Calculated properties

Calculations on the ordered Ba$_{0.5}$Ca$_{0.5}$S (11$\bar{2}$0) surface [P6$_{3}$/mmc, No. 194] (6.2 Å thin film) with r2SCAN+rVV10+SOC yield an electron affinity of 1.70 eV.

With r2SCAN+rVV10, we obtain for a sheet of InGaSeTe (remark: doubtful) an electron affinity of 4.38 eV.

With DFT-HSE06, we obtain for the CdCaPH (11$\bar{2}$0) surface [P6$_{3}$mc, No. 186] (10.5 Å thin film) an electron affinity of 2.61 eV.

Calculations on the hexagonal lanthanum tribromide (0001) surface (11.1 Å thin film) with DFT-r2SCAN yield an electron affinity of 3.49 eV.

Calculations on the BiCaO$_{2}$I (100) surface [I4mm, No. 107] (6.0 Å thin film) with DFT-PBEsol yield an electron affinity of 3.65 eV.

Calculations on the Pb$_{3}$Se$_{2}$Te (11$\bar{2}$0) surface [P$\bar{3}$m1, No. 164] (8.8 Å thin film) with DFT-r2SCAN yield an electron affinity of 3.54 eV.

Calculations on the HfBa$_{2}$OS$_{3}$ (010) surface [Immm, No. 71] (10.0 Å thin film) with DFT-PBEsol yield an electron affinity of 2.70 eV.

With WC, we obtain for the (100) surface plane of BeZn$_{3}$Se$_{4}$ (beryllium zinc selenide) [I$\bar{4}$2m, No. 121] (13.8 Å thin film) an electron affinity of 4.96 eV.

With r2SCAN+D4, we obtain for a nanosheet of Ga$_{6}$Te$_{5}$Se [Cm, No. 8] (1L) (remark: doubtful) an electron affinity of 3.48 eV.

Calculations on the (11-20) surface of Cd3STe2 [P3m1] (8.9 Å film) with r2SCAN+D3(BJ)-ATM yield an electron affinity of 3.89 eV.

With HLE17, we obtain for the (001) surface plane of platinum disulphide (PtS$_{2}$) [Fd$\bar{3}$m, No. 227] (10.0 Å thin film) an electron affinity of 6.59 eV.

With DFT-HSE06, we obtain for the ordered In$_{0.8}$Al$_{0.2}$P$_{0.8}$As$_{0.2}$ (100) surface [I$\bar{4}$m2, No. 119] (8.3 Å thin film) an electron affinity of 3.80 eV.

Calculations on the (110) surface plane of distrontium diphosphate (Sr$_{2}$P$_{2}$O$_{7}$) [C2/m, No. 12] (17.0 Å thin film) with DFT-PBEsol yield an electron affinity of 1.16 eV.

Calculations on the (100) surface plane of Ag$_{2}$S$_{3}$ (silver sulfide) [Fdd2, No. 43] (12.0 Å thin film) with DFT-HSE06 yield an electron affinity of 4.11 eV.

With DFT-PBEsol, we obtain for the (100) surface of YSc2N3 [P21/m] (5.6 Å film) an electron affinity of 2.88 eV.

Calculations on the ordered In$_{0.2}$Ga$_{0.2}$Al$_{0.6}$Sb (11$\bar{2}$0) surface [R3m, No. 160] (6.6 Å thin film) with DFT (LDA) yield an electron affinity of 4.75 eV.